At the r2SCAN+rVV10//rev-vdW-DF2 level, the reaction Ru(CO)4* + O* → Ru(CO)3* + CO2* on the Ru(0001) surface (remark: the same calculation in rev-vdW-DF2 missed its lab check; only an estimate, as no saddle converged) shows an energy barrier measured from the isolated adsorbed reactants of 1.88 eV.